First-principles data

Crystal & Symmetry & Method & Remark & Mixing enthalpy with respect to P$\bar{1}$ NiS$_6$F$_2$ and P$\bar{1}$ NiSe$_6$F$_2$ [meV atom⁻¹] \\
\hline
NiSeS$_5$F$_2$ & P1, No. 1 & BEEF-vdW & doubtful: it includes the strain energy of another functional's geometry & 0.696 \\
NiSe5SF2 & P1 & r2SCAN+rVV10 & doubtful: it includes the strain energy of another functional's geometry & 8.339 \\